Simulation summary

## BaTa2F12 (P1)
r2SCAN with spin–orbit coupling results
valence spin splitting: 4 meV
conduction spin splitting: 19 meV
conduction spin splitting coefficient α: 0.08 eV Å

## ordered Cd<sub>1.5</sub>Zn<sub>1.5</sub>B<sub>2</sub>O<sub>6</sub> (#146)
r2SCAN with spin–orbit coupling results
valence spin splitting: 0.00 meV
conduction spin splitting: 0.00 meV